Simulation summary

When trigonal K6V3Cl14 in P3 is calculated with HSE06, the magnitude of the largest V magnetic moment within atomic spheres is 2.55 Bohr magnetons.
We ran r2SCAN on MoNi6Al in P4/mmm and found that its CIE L* is 85, its CIELAB red-green coordinate a* is 0.00, its color parameter b* is 2 and its chroma C* is 2.
We ran r2SCAN+rVV10 on rhombohedral Sb3AsTe3 in R-3m and found that its bulk modulus B0 is 36 GPa.
When orthorhombic lanthanum tantalate is calculated with r2SCAN shifted to the HSE06 gap, the a-axis refractive index at 589 nm is 2.15, the refractive index along the b axis at 589 nm is 2.12 and the refractive index at 589 nm for light polarized along c is 2.13.
We ran r2SCAN on AgInF4 in Cmmm and found that its main component Vzz of the EFG tensor at Ag is -3.44 ×10²¹ V/m², its asymmetry parameter η of the Ag EFG tensor is 0.92, its main component Vzz of the EFG tensor at In is 12.6 ×10²¹ V/m², its asymmetry parameter η of the In EFG tensor is 0.89, its size of the In NMR quadrupolar coupling CQ is 236 MHz and its highest In NQR frequency is 36.7 MHz.
We ran r2SCAN on tetragonal LaAgPF in P4/nmm and found that its me* is 0.14 mₑ.
When Y3Zr2Sb3 in P63/mcm is calculated with r2SCAN+rVV10, the formation energy from the elements is -1.05 eV per atom.
We ran r2SCAN on rhombohedral La2Fe2Co15 in R-3m and found that its main component Vzz of the EFG tensor at La is 7.70 ×10²¹ V/m², its asymmetry parameter η of the La EFG tensor is 0.00, its size of the La NMR quadrupolar coupling CQ is 38.4 MHz, its highest La NQR frequency is 8.22 MHz, its main component Vzz of the EFG tensor at Fe is 1.75 ×10²¹ V/m² and its asymmetry parameter η of the Fe EFG tensor is 0.00.
We ran r2SCAN on orthorhombic HoCoGe2 in Cmcm and found that its main component Vzz of the EFG tensor at Co is 0.39 ×10²¹ V/m², its asymmetry parameter η of the Co EFG tensor is 0.76, its size of the Co NMR quadrupolar coupling CQ is 3.92 MHz and its highest Co NQR frequency is 0.787 MHz.
We ran r2SCAN on Mn2Rh9Pd in P4/mmm and found that its occupation n_3d per Mn atom is 5.5, its DOS-weighted average of E − EF over occupied Mn 3d states is -2.89 eV, its occupation n_4d per Rh atom is 8.2, its DOS-weighted average of E − EF over occupied Rh 4d states is -2.84 eV, its occupation n_4d per Pd atom is 9.1 and its DOS-weighted average of E − EF over occupied Pd 4d states is -3.62 eV.
When RhIr2Pt in R3m is calculated with r2SCAN, the Rh-4d N(EF) per eV per Rh atom is 1.34, the Ir-5d N(EF) per eV per Ir atom is 0.99 and the Pt-5d N(EF) per eV per Pt atom is 1.05.
When rhombohedral Hf2GaN in R-3m is calculated with r2SCAN, the imaginary part of the dielectric constant due to interband transitions at 0.5 eV is 26, the imaginary part of the dielectric constant due to interband transitions at 0.75 eV is 22, the imaginary part of the dielectric constant due to interband transitions at 1 eV is 25, the imaginary part of the dielectric constant due to interband transitions at 1.25 eV is 25, the imaginary part of the dielectric constant due to interband transitions at 1.5 eV is 28 and the imaginary part of the dielectric constant due to interband transitions at 2 eV is 23.
We ran r2SCAN on monoclinic Ca4Pd2Ga3 in C2/m and found that its average volume per atom is 23.9 Å³ per atom.
We ran r2SCAN shifted to the HSE06 gap on orthorhombic AuScSnS3 in Pnma and found that its theoretical blueshift of the absorption onset from the bandgap is 1.06 eV, its E_onset (direct absorption, α = 10/μm) is 1.84 eV, its absorption coefficient at 589 nm from direct transitions is 20 per μm and its ideal solar conversion efficiency of a 0.5 micron thick PV cell without phonon-assisted absorption is 6.5 %.
When Cs2TlBiO4 in I-4 is calculated with r2SCAN, the average volume per atom is 23.6 Å³ per atom.
We ran r2SCAN on BaMg2Pt3 in P6/mmm and found that its first-neighbor distance r(Mg–Pt) is 2.67 Å and its first-neighbor distance r(Ba–Mg) is 3.35 Å.
We ran r2SCAN+rVV10 on vacancy-ordered double perovskite rubidium hexabromostannate in Fm-3m and found that its main component Vzz of the EFG tensor at Rb is 0.00 ×10²¹ V/m², its main component Vzz of the EFG tensor at Sn is 0.00 ×10²¹ V/m², its main component Vzz of the EFG tensor at Br is 35.4 ×10²¹ V/m², its asymmetry parameter η of the Br EFG tensor is 0.00, its size of the Br NMR quadrupolar coupling CQ is 264 MHz and its highest Br NQR frequency is 132 MHz.
When KBaRhO3 in C2/m is calculated with r2SCAN, the occupation n_3p per K atom is 6.0, the potassium 3p band centre (filled states only, valence band top at zero) is -13.52 eV, the occupation n_5p per Ba atom is 5.8, the barium 5p band centre (filled states only, valence band top at zero) is -11.96 eV, the occupation n_4d per Rh atom is 7.3 and the rhodium 4d band centre (filled states only, valence band top at zero) is -3.12 eV.
When Hf2SnB in R-3m is calculated with r2SCAN, the mean Bader charge on hafnium atoms is 1.59 e, the mean Bader charge on tin atoms is -0.96 e and the mean Bader charge on boron atoms is -2.22 e.
We ran r2SCAN+U on triclinic Sr3Cr2O8 in P-1 and found that its first-neighbor distance r(Cr–O) is 1.68 Å and its first-neighbor distance r(Sr–O) is 2.41 Å.
We ran r2SCAN+rVV10 on In2Te5 in I4/m and found that its n-type DOS effective mass is 0.74 mₑ, its effective density of states in the conduction band at 300 K is 1.6e+19 cm^-3, its energy separation between the two lowest conduction bands is 0.55 eV, its effective mass of a hole (m*h) is 0.48 mₑ, its hole density-of-states effective mass is 2.0 mₑ and its effective density of states in the valence band at 300 K is 7.1e+19 cm^-3.
We ran r2SCAN+rVV10 on Ba5Al2Se8 in Cmce and found that its average volume of barium atoms by Bader partitioning is 27.2 Å^3, its average volume of aluminum atoms by Bader partitioning is 6.0 Å^3 and its average volume of selenium atoms by Bader partitioning is 37.5 Å^3.
We ran r2SCAN on YAg2Sb2 in Cmcm and found that its occupation n_5p per Sb atom is 3.6 and its DOS-weighted average of E − EF over occupied Sb 5p states is -2.97 eV.
We ran r2SCAN+rVV10 shifted to the HSE06 gap on NaTl2SbCl6 in P21/c and found that its n(0) is 2.04, its electronic contribution to the dielectric constant is 4.15, its refractive index at a wavelength of 589 nm is 2.12, its optical birefringence (λ → ∞) is 0.017, its birefringence Δn at 589 nm is 0.020 and its reciprocal dispersive power is 18.